DFT results

According to PBEsol, a neutral Zr vacancy defect (Vac_Zr) in tetragonal zirconium dihydride (24-atom cell) has a density of electronic states g(E) within roughly 0.4 eV on either side of the Fermi level of 0.245 states/eV per atom.
At the r2SCAN level, rhombohedral PtTe [R3̄m, #166] shows a density of electronic states g(E) within roughly 0.4 eV on either side of the Fermi level of 0.430 states/eV per atom.
According to PBE, Sc incorporated on the Hf sublattice (Sc_Hf) in C11b CuHf₂ (1 in 18) has a density of electronic states g(E) within roughly 0.4 eV on either side of the Fermi level of 0.605 states/eV per atom.
According to r2SCAN, Au incorporated on the Cu sublattice (Au_Cu) in rhombohedral Al₄Co₂CuIr [R3̄m, #166] (1 in 4) has a density of electronic states g(E) within roughly 0.4 eV on either side of the Fermi level of 0.327 states/eV per atom, an electron spin polarization in an energy window around E_F of -14.52 % and a largest on-site spin moment of 1.152 μB.
According to TPSS, P incorporated on the Se sublattice (P_Se) in 1T-titanium diselenide [P3̄m1, #164] (25% P) has a density of electronic states g(E) within roughly 0.4 eV on either side of the Fermi level of 0.429 states/eV per atom.
At the PW91 level, C incorporated on the N sublattice (C_N) (next to 6 W) in orthorhombic N₃TaW₂ [Amm2, #38] (under -1.5% of biaxial strain in the (100) plane ({0001} on the underlying hexagonal axes), 16.7% C) shows a density of electronic states g(E) within roughly 0.4 eV on either side of the Fermi level of 0.341 states/eV per atom.
At the PBEsol level, a neutral Ti vacancy (site 3 of 3) in Be4HfTi3Si4 [P2/m] (24-atom cell) shows a density of electronic states g(E) within roughly 0.4 eV on either side of the Fermi level of 0.361 states/eV per atom.
At the PBEsol level, ThNi [Pnma] shows a density of electronic states g(E) within roughly 0.4 eV on either side of the Fermi level of 0.955 states/eV per atom.
At the LDA level, tetragonal FN₂RbW [P4/mmm, #123] shows a density of electronic states g(E) within roughly 0.4 eV on either side of the Fermi level of 0.333 states/eV per atom, a G_H of 112.4 GPa, a Hill-averaged Young's modulus of 280.8 GPa, a C11 of 532.1 GPa, a C12 of 92.79 GPa and a C13 of 65.31 GPa.
At the PBEsol level, C incorporated on the P sublattice (C_P) in rhombohedral ClK₄P [R3̄m, #166] (1 in 4) (remark: doubtful) shows a density of electronic states g(E) within roughly 0.4 eV on either side of the Fermi level of 0.324 states/eV per atom.
According to PBE+D3(BJ), P incorporated on the S sublattice (P_S) (site 1 of 3) in trigonal S₃SeTaW [P3m1, #156] (16.7% P) has a density of electronic states g(E) within roughly 0.4 eV on either side of the Fermi level of 0.255 states/eV per atom.
At the PBE level, NiAs-type nickel bismuthide shows a density of electronic states g(E) within roughly 0.4 eV on either side of the Fermi level of 0.664 states/eV per atom.
According to PBEsol, S incorporated on the N sublattice (S_N) in rocksalt zirconium mononitride (1 in 16) has a density of electronic states g(E) within roughly 0.4 eV on either side of the Fermi level of 0.320 states/eV per atom.
At the SCAN level, monoclinic AsNb₂P₃Ta₂ [C2, #5] shows a density of electronic states g(E) within roughly 0.4 eV on either side of the Fermi level of 0.186 states/eV per atom.
According to PBE, a neutral Ru-on-Ir antisite (Ru_Ir) in rhombohedral IrRu [R3̄m, #166] (32-atom cell) has a density of electronic states g(E) within roughly 0.4 eV on either side of the Fermi level of 0.982 states/eV per atom.
According to LDA, a neutral C-on-Si antisite (C_Si) (next to 1 C) in trigonal CGe₂Si₃ [P3m1, #156] (24-atom cell) has a density of electronic states g(E) within roughly 0.4 eV on either side of the Fermi level of 0.144 states/eV per atom.